Simulation summary

Calculations on LaLuZr<sub>2</sub>O<sub>7</sub> in #74 with PBE0 (remark: doubtful: it includes the strain energy of another functional's geometry) yield an energy relative to the composition-weighted average of La<sub>2</sub>Zr<sub>2</sub>O<sub>7</sub> and Lu<sub>2</sub>Zr<sub>2</sub>O<sub>7</sub> in their Fd-3m forms of 5.854 meV/atom.
Calculations on LaLu<sub>3</sub>Zr<sub>4</sub>O<sub>14</sub> in #166 with GGA-PBE (remark: doubtful: it includes the strain energy of another functional's geometry) yield an energy relative to the composition-weighted average of La<sub>2</sub>Zr<sub>2</sub>O<sub>7</sub> and Lu<sub>2</sub>Zr<sub>2</sub>O<sub>7</sub> in their Fd-3m forms of 7.883 meV/atom.
With GGA-PBEsol, we obtain for La3LuZr4O14 in R-3m (remark: doubtful: the cell and its end members may not have kept one structure) an energy relative to the composition-weighted average of La<sub>2</sub>Zr<sub>2</sub>O<sub>7</sub> and Lu<sub>2</sub>Zr<sub>2</sub>O<sub>7</sub> in their Fd-3m forms of 3.263 meV/atom.